DFT results

Task: estimate the r²SCAN result for YHf3TiRu5 (R3m).
Answer: theoretical E_g 0.00 eV